First-principles data

## alpha-GaN, K_Ga, defect charge -2, conc. 1E20 cm-3, w/o free-carrier scattering, directional avg.
HSE06 (partly with r2SCAN force constants) + T-matrix and Boltzmann transport results
remark: the same calculation in r2SCAN missed its lab check on dopants that give free carriers; the defect's scattering is probably a little low
lattice thermal conductivity κL at 200 K: 136 W/(m K)
lattice thermal conductivity κL at 400 K: 79.1 W/(m K)
lattice thermal conductivity κL at 600 K: 58.4 W/(m K)

## gaseous Mo(CO)2, name: dicarbonylmolybdenum
binary-encounter-Bethe (BEB) theory on Hartree-Fock orbitals with an ωB97M-V threshold results
remark: not checked against measurements; Hartree-Fock's electronic state may differ from DFT's; a ground state's spin is unsure
Maxwell-averaged electron ionisation rate coefficient ⟨σv⟩ at Te = 2 eV: 8.9e-16 m³/s
Maxwell-averaged electron ionisation rate coefficient ⟨σv⟩ at Te = 3 eV: 4.7e-15 m³/s
Maxwell-averaged electron ionisation rate coefficient ⟨σv⟩ at Te = 5 eV: 2.2e-14 m³/s
Maxwell-averaged electron ionisation rate coefficient ⟨σv⟩ at Te = 10 eV: 9.1e-14 m³/s

## MoCp(CO)2(NO) adsorbed on Mo(110) precovered with 11.4 O per nm², supercell area of 1.75 nm²
rev-vdW-DF2 results
remark: this method missed its lab check on clean surfaces; the layer rearranges into a higher form than its reference, and a lower one may exist; an adsorbed state may be short-lived; it may split as it lands; the layer has a lower arrangement that the search missed
weakening of adsorption relative to the clean surface (positive if weaker): 3.12 eV

## bare monoclinic ZrO2(-111), Si atom (in Cl2HSi; bonded to H and 2 Cl, and to O of the surface) of reacted SiHCl3 (split into Cl2HSi (on O and Zr) and Cl (on Zr)), coverage 0.75 per nm²
PBEsol ΔSCF on r2SCAN+rVV10 geometries results
remark: its lab check passed, but had no case like this; other products may be lower
silicon 2p3/2 ionisation energy referred to the adsorbate-free surface's vacuum level after calibration against a single measured line: 108.00 eV

## Ta5Ge3 [I4/mcm], r2SCAN structure
r2SCAN + spin-orbit coupling + Boltzmann transport with a constant mean free path results
remark: not checked against measurements
orbital magnetoresistance with the field perpendicular to the current (three-axis average, field × mean free path = 100 T nm): 1.8 %
orbital magnetoresistance with the field perpendicular to the current (three-axis average, field × mean free path = 1000 T nm): 63 %
orbital Δρ/ρ (B ∥ I, three-axis average, Bℓ = 100 T nm): 0.91 %
orbital Δρ/ρ (B ∥ I, three-axis average, Bℓ = 1000 T nm): 29 %

## amorphous InGaZnO₄ cooled from the melt at 270 K/ps, In atom (bonded to 5 O; 3.35 Å from the defect) at an O vacancy (charge 0; the missing O was bonded to 2 Ga and 1 Zn; nearest metals Zn at 1.6 Å, Ga at 1.8 Å, Ga at 1.8 Å, Zn at 3.2 Å and In at 3.4 Å)
r²SCAN results
remark: such values missed their lab check, which had only other elements; a learned potential made the glass
nuclear quadrupole interaction constant C_Q(¹¹⁵In): 187 MHz
ηQ: 0.85

## non-crystalline HfO₂ with 6.7 surface OH groups per square nanometer, reaction [C6H6N]* + HfI4 → I* + [C6H6N]HfI3 at a full inhibitor layer of aniline (bound by aniline + OH* → C6H6N* + H2O; 4.2 per nm²), less one molecule per cell,, surface cell area 1.19 nm²
rev-vdW-DF2//r2SCAN+rVV10 results
remark: not checked against measurements; from a constrained structure, not a true saddle; one patch of a glass that a learned potential made; the constraint may raise the top
saddle-point energy relative to the isolated reactants: 0.42 eV
activation energy from the adsorbed state: 0.96 eV

## SbI₃-adsorbed hydroxylated α-Al₂O₃ (0001) surface, 15.3 bridging OH groups/nm², not dissociated, surface concentration 0.73E14 cm-2
r2SCAN+rVV10 results
energy cost of deforming the surface to its adsorbed geometry: 0.49 eV
deformation energy of the adsorbate: 0.21 eV
ΔE_int of the deformed adsorbate and slab: -1.94 eV
nonlocal correlation contribution to the adsorption energy (dispersion): -0.52 eV
adsorption-induced change in zero-point energy: 0.01 eV
largest harmonic wavenumber of the adsorbed species: 171 cm⁻¹

## Si(111) surface with each topmost Si atom bonded to one H atom, etch step (*Si)SiCl3 + H2O(g) → *SiH + SiCl3(OH)(g) (H2O breaking the last Si-Si back bond), cell area 1.15 nm²
RPBE//r2SCAN+rVV10 results
remark: r2SCAN+rVV10 missed its lab check on barriers
activation barrier relative to the adsorbed reactants: 1.74 eV
ΔETS vs. isolated reactants: 1.81 eV
E(TS) − E(adsorbed products): 2.73 eV
overall energy barrier (largest increase from any state to a subsequent one, including desorption): 1.81 eV

## clean InP(110), surface In atom (bonded to 3 P, and to F of the adsorbate; 0.3 Å below the adsorbate-free surface's top heavy atom) beside reacted XeF2 (split into Xe (with no bond to the surface), F (on P) and F (on In)), θ = 0.68 nm⁻²
r2SCAN ΔSCF on r2SCAN+rVV10 geometries results
remark: its lab check passed, but had no case like this; its calibration, in a metal, may not carry over; other products may be lower
indium 3d5/2 ionisation energy referred to the adsorbate-free surface's vacuum level after calibration against a single measured line: 449.02 eV

## the gas-phase silylation RuCl2(CO)3 + Si2H6 → Ru(SiH3)Cl(CO)3 + SiH3Cl
PW6B95-D3(BJ)//ωB97X-D3(BJ) results
remark: not checked against measurements
ΔHr(T = 298 K): -121.2 kJ mol⁻¹

## SiO₂ (amorphous, 4.1 surface F per nm²), surface Si atom (bonded to 3 O, and to O of the adsorbate; 3.3 Å below the adsorbate-free surface's top heavy atom) beside reacted Hf(OMe)4 (split into C3H9HfO3 (on O) and CH3O (on Si)), θ = 0.69 nm⁻²
r2SCAN+rVV10 results
remark: one small patch, and a learned potential made the glass; the surface is metastable, as it has a lower form; other products may be lower
length of the shortest silicon–oxygen bond: 1.60 angstrom
longest Si–O bond: 1.63 angstrom
Si(surface)-O(adsorbate) bond distance: 1.64 angstrom